Simulation summary

O monovacancy near the interface of SnO(001) capped with amorphous Al2O3, at a depth of 1.5 Å in amorphous Al2O3 from interface 2, 3-fold coordinated by Al | HSE06+D3(BJ) (remark: one site in one model; one charge is only metastable; this method missed its lab check) | defect transition level (+1/0) above EV of SnO -0.44 eV | (+1/0) charge transition level below the CBM of SnO 0.68 eV | E(+1/0) − EV, with EV of amorphous Al2O3 2.93 eV | thermodynamic transition level (+1/0), energy below the conduction band minimum of amorphous Al2O3 2.51 eV
monolayer α-In2Se3-type Ga2SSe2 whose planes run S, Ga, Se, Ga, Se from the bottom, polar start, lower cation fourfold and upper cation sixfold coordinated, relaxed | r2SCAN+rVV10 (remark: not checked against measurements) | thickness between the outermost atomic planes 6.19 Å | height of the middle anion above the metals' mean 0.355 Å | P_2D (out of plane, positive upward) -10.27 pC/m | voltage of the top-side vacuum with respect to the bottom-side vacuum -1.160 V
amorphous 1:1:4 indium-gallium-zinc oxide, O atom (bonded to 4 Zn; 2.98 Å from the defect) at interstitial H (charge +1; as a hydroxyl; nearest metals Zn at 2.4 Å, Ga at 2.4 Å, Zn at 2.6 Å, In at 2.7 Å and Ga at 2.8 Å) | r²SCAN (remark: such values missed their lab check; a learned potential made the glass; includes a lasting rearrangement of the glass) | electric quadrupole coupling constant C_Q of the O-17 nucleus 1.93 MHz | EFG asymmetry parameter η 0.59
clean RuAl(110), ordered monolayer of the carboxylic acid C8H8O2 (R-COOH → RCOO* + ½ H2, R = benzyl), surface density 3.99 molecules per nm², 2 in each cell | r2SCAN+rVV10 on rev-vdW-DF2 geometries (remark: this kind of calculation missed its lab check; r2SCAN+rVV10's magnetism here may be an artefact; such changes were mostly too negative) | Φ_coated − Φ_uncoated -1.21 eV
amorphous Ga-Zn oxide (Ga:Zn = 2:1), O atom (bonded to 3 Ga at 1.86 to 1.88 Å) (the 3rd highest in coupling of 3 such), defect-free, quenched sample 8 | r2SCAN with semicore states (remark: such values missed their lab check; a learned potential made the glass) | electric quadrupole coupling constant C_Q of the O-17 nucleus 5.27 MHz
ruthenium at a Σ5 coincidence-site-lattice symmetric tilt boundary in fcc Ir, (310) plane and [001] tilt axis, occupying Ir lattice sites, 1.07 solutes per nm² | PBEsol + Landauer transport (remark: the same calculation in r2SCAN missed its lab check on pure metals' clean boundaries; may not be converged) | impurity-induced excess boundary resistance (resistance × area) 0.015 fΩ m² | RA product 0.799 fΩ m² | average reflection probability R 62.2 % | Landauer conductance per unit area 0.7781 ×10¹⁵ S/m²
ordered inverse spinel zinc orthostannate in P4122, As replacing O, 8d site, nearest neighbors 3 Zn + 1 Sn, mean bond length 2.04 Å | r2SCAN with HSE06 band edges (remark: an unsure finite-size correction; the host's gap may be too narrow; this method missed its lab check) | E(5+/3+) - E_VBM 1.59 eV | E_CBM - E(5+/3+) 1.68 eV
clean amorphous HfO2, Cl atom (in Cl3Hf; bonded to Hf, and to Hf of the surface) of reacted HfCl4 (split into Cl3Hf (on Hf and O) and Cl (on Hf)), at a coverage of 0.84/nm² | HSE06 ΔSCF on r2SCAN+rVV10 geometries (remark: not checked against measurements; one small patch, and a learned potential made the glass; other products may be lower) | Cl 2p3/2 BE shift (reference: Cl attached to Hf in HfCl4 vapor) -1.08 eV